| crystal | symmetry | method | remark | total-energy difference E − E(ordered P-1) [meV atom⁻¹] |
|---|---|---|---|---|
| InSbTe3 | Cm | vdW-DF-cx | doubtful: it includes the strain energy of another functional's geometry | 3.024 |